Calculated properties

| crystal | theory | interface separation energy [J/m^2] | d_min (film–substrate) [angstrom] | interfacial dipole [eV] |
|---|---|---|---|---|
| P63/mmc BN(0001) on I4/mmm Bi2O2Te(112) | r2SCAN+rVV10 | 0.329 | 3.26 | -0.396 |